Formula; System; Method; Remark; IP [eV]
Pt₃Se₄Te₂; vanadium substituting for Pt (next to 3 Se and 3 Te) in a sheet, substituted fraction x = 1/9; DFT-HSE06; doubtful; 5.17